Task: estimate the LC-ωPBE-D3(BJ)/SMD//B3LYP-D4 result for F⁻-mediated splitting of Ge(SiH3)2F-SiH3 (SiGe model cluster) at its Ge–Si bond under aqueous conditions (3 more waters included explicitly, 1 mol dm⁻³ etchant, proceeds directly with no adduct) (remark: this method missed its lab check; ωB97M-V's barriers for Ge and SiGe are far above those from measured etch rates).
Answer: free energy of activation ΔG_act (25 °C, max. rise from reactants or any prior minimum) 163.1 kJ/mol and lg(k/s⁻¹) per bond from Eyring theory at 25 °C and c(etchant) = 1 mol/L -15.8

Q: What does PBE0-D3(BJ)/SMD//B3LYP-D4 give for the aqueous cleavage of the Al-F bond of [AlF(H2O)4-F]⁺ by F⁻ (3 additional explicit water molecules, 1 M etchant, pathway in which the metal first binds the incoming group) (remark: this method missed its lab check; ωB97M-V's barriers on metals are below measured ones)?
A: The free energy of activation ΔG_act (25 °C, max. rise from reactants or any prior minimum) is 58.4 kJ/mol and the lg(k/s⁻¹) per bond from Eyring theory at 25 °C and c(etchant) = 1 mol/L is 2.6.

Q: What does ωB97M-V/C-PCM//B3LYP-D4 give for the aqueous cleavage of the Si-O bond of Si(OH)3-OAl(OH)2(H2O) (a cluster model of a silicate of Al) by HF (3 further explicit waters, etchant at 1 mol/L, associative path) (remark: this method missed its lab check; the metal has fewer neighbors than in many solids, so may react far more easily than its film; the metal may hold too few waters; forms with a further bridge, which can be much lower, were left out)?
A: The free energy of activation ΔG_act (25 °C, max. rise from reactants or any prior minimum) is 69.7 kJ/mol and the lg(k/s⁻¹) per bond from Eyring theory at 25 °C and c(etchant) = 1 mol/L is 0.6.

Q: What does LC-ωPBE-D3(BJ)/SMD//B3LYP-D4 give for aqueous-phase rupture of the Si–O linkage by H2O in aluminum silicate modeled as the cluster Si(OH)3-OAl(OH)2(H2O) (3 additional explicit water molecules, pure water, associative mechanism) (remark: this method missed its lab check; the metal has fewer neighbors than in many solids, so may react far more easily than its film; the metal may hold too few waters; forms with a further bridge, which can be much lower, were left out)?
A: The free energy of activation ΔG_act (25 °C, max. rise from reactants or any prior minimum) is 79.1 kJ/mol and the log10 of the pseudo-first-order Eyring rate constant per bond in s⁻¹ at 25 °C in pure water is -1.1.

Q: What does ωB97M-V/C-PCM//B3LYP-D4 give for the breaking of the Si-N bond of the SiN_x model cluster Si(NHSiH3)2(OH)-NHSiH3 by the H3PO4/H3O⁺ pair in water (microsolvated by 3 additional H2O, c(preassociated etchant) = 1 mol/L, competing associative path, not the lowest path found) (remark: this method missed its lab check; ωB97M-V's Si-N barriers are far below those from measured etch rates)?
A: The free energy of activation ΔG_act (25 °C, max. rise from reactants or any prior minimum) is 43.2 kJ/mol.

Task: estimate the ωB97M-V/SMD//B3LYP-D4 result for the aqueous cleavage of the Sn-O bond of Sn(OH)3-OSn(OH)3 (a cluster model of SnO2) by water (no further explicit waters, etchant at 1 mol/L, hydrolysis) (remark: this method missed its lab check; the metal has fewer neighbors than in many solids, so may react far more easily than its film; the metal may hold too few waters; ωB97M-V's barriers on metals are below measured ones; forms with a further bridge, which can be much lower, were left out).
Answer: free energy of activation ΔG_act (25 °C, max. rise from reactants or any prior minimum) 36.4 kJ/mol and log10 of the pseudo-first-order Eyring rate constant per bond in s⁻¹ at 25 °C in pure water 6.4

Task: estimate the ωB97M-V/SMD//B3LYP-D4 result for HF2⁻-induced rupture of the Ge–Ge bond in the model germanium cluster GeH2(GeH3)-GeH3 in water with NH4⁺ present (3 extra explicit H2O, [preassociated etchant] = 1 M, direct route, no adduct) (remark: this method missed its lab check; ωB97M-V's barriers for Ge and SiGe are far above those from measured etch rates).
Answer: free energy of activation ΔG_act (25 °C, max. rise from reactants or any prior minimum) 151.2 kJ/mol and base-10 logarithm of the per-bond Eyring rate in s⁻¹ at 25 °C and a pre-associated etchant concentration of 1 mol L⁻¹ -13.7

Q: What does ωB97M-V/C-PCM//B3LYP-D4 give for the aqueous Si(NH2)3-CH2SiH3 + HF2⁻ reaction (Si–C cleavage, SiCN cluster model) (microsolvated by 3 extra waters, 1 mol/L etchant, associative route) (remark: this method missed its lab check; probably overstates the barrier, as another protonated group would leave first)?
A: The activation free energy at 25 °C (largest rise from the reactants or any earlier minimum, on or off the pathway) is 119.8 kJ/mol and the lg(k/s⁻¹) per bond from Eyring theory at 25 °C and c(etchant) = 1 mol/L is -8.2.

Q: What does DLPNO-CCSD(T)/CBS//B3LYP-D4 plus ωB97M-V/SMD solvation give for aqueous-phase OH⁻ attack cleaving the B–O linkage of a B(OH)F-OSi(OH)3 cluster representing borosilicate glass (microsolvated by 3 extra waters, 1 mol/L etchant, associative route) (remark: this method missed its lab check)?
A: The free energy of activation ΔG_act (25 °C, max. rise from reactants or any prior minimum) is 67.2 kJ/mol and the lg(k/s⁻¹) per bond from Eyring theory at 25 °C and c(etchant) = 1 mol/L is 1.0.

Task: estimate the DLPNO-CCSD(T)/CBS//B3LYP-D4 plus ωB97M-V/SMD solvation result for the cleavage of the Si–H bond in SiH2(SiH3)-H (Si cluster model) by aqueous HF2⁻ (microsolvated by 3 extra waters, 1 mol/L etchant, associative route) (remark: this method missed its lab check).
Answer: free energy of activation ΔG_act (25 °C, max. rise from reactants or any prior minimum) 81.5 kJ/mol and lg(k/s⁻¹) per bond from Eyring theory at 25 °C and c(etchant) = 1 mol/L -1.5

Q: What does PBE0-D3(BJ)/SMD//B3LYP-D4 give for the aqueous oxidation of the Si-Ge bond of SiH2(GeH3)-GeH3 (a cluster model of SiGe) by HO2⁻ (3 further explicit waters, etchant at 1 mol/L, multistep oxidation) (remark: this method missed its lab check; ωB97M-V's barriers for Ge and SiGe are far above those from measured etch rates)?
A: The free energy of activation ΔG_act (25 °C, max. rise from reactants or any prior minimum) is 47.5 kJ/mol and the lg(k/s⁻¹) per bond from Eyring theory at 25 °C and c(etchant) = 1 mol/L is 4.5.

Q: What does LC-ωPBE-D3(BJ)/SMD//B3LYP-D4 give for F⁻-mediated splitting of Zr(OH)3-OZr(OH)3 (ZrO2 model cluster) at its Zr–O bond under aqueous conditions (3 additional explicit water molecules, 1 M etchant, pathway in which the metal first binds the incoming group) (remark: this method missed its lab check; the metal has fewer neighbors than in many solids, so may react far more easily than its film; the metal may hold too few waters; ωB97M-V's barriers on metals are below measured ones; forms with a further bridge, which can be much lower, were left out)?
A: The activation free energy at 25 °C (largest rise from the reactants or any earlier minimum, on or off the pathway) is 50.6 kJ/mol and the lg(k/s⁻¹) per bond from Eyring theory at 25 °C and c(etchant) = 1 mol/L is 3.9.

Task: estimate the PBE0-D3(BJ)/SMD//B3LYP-D4 result for the aqueous cleavage of the Si-Si bond of Si(OSiH3)(SiH3)(OH)-SiH3 (a cluster model of silicon with oxygen) by water (alt. to lowest path found, associative mechanism, pure H₂O, 3 additional explicit H₂O) (remark: this method missed its lab check).
Answer: free energy of activation ΔG_act (25 °C, max. rise from reactants or any prior minimum) 88.6 kJ/mol

Task: estimate the ωB97M-V/C-PCM//B3LYP-D4 result for HF attack in water that cleaves the Si–N bond at the Si(OH)-NH corner of a Si4(NH)6 cage (a model of silicon nitride with the other corners H-capped) (microsolvated by 3 extra waters, 1 mol/L etchant, associative route, not the most favorable path found) (remark: this method missed its lab check; ωB97M-V's Si-N barriers are far below those from measured etch rates).
Answer: free energy of activation ΔG_act (25 °C, max. rise from reactants or any prior minimum) 56.9 kJ/mol

Q: What does ωB97M-V/SMD//B3LYP-D4 give for the aqueous cleavage of the Si-Si bond of SiF3-SiH3 (a cluster model of silicon) by OH⁻ (3 further explicit waters, etchant at 1 mol/L, an alternative to the lowest path found, associative path) (remark: this method missed its lab check; rough, as a constrained structure stands in for a saddle)?
A: The free energy of activation ΔG_act (25 °C, max. rise from reactants or any prior minimum) is 75.9 kJ/mol.

Task: estimate the LC-ωPBE-D3(BJ)/SMD//B3LYP-D4 result for the cleavage of the Zn–O bond in the Zn(OH)(H2O)2–OSn(OH)3 cluster (a model of In, Ga, Zn or Sn oxide, e.g. IGZO or ITO) by aqueous OH⁻ (3 additional explicit water molecules, 1 M etchant, hydrolysis) (remark: this method missed its lab check; the metal has fewer neighbors than in many solids, so may react far more easily than its film; the metal may hold too few waters; ωB97M-V's barriers on metals are below measured ones; forms with a further bridge, which can be much lower, were left out).
Answer: free energy of activation ΔG_act (25 °C, max. rise from reactants or any prior minimum) 63.6 kJ/mol and lg(k/s⁻¹) per bond from Eyring theory at 25 °C and c(etchant) = 1 mol/L 1.7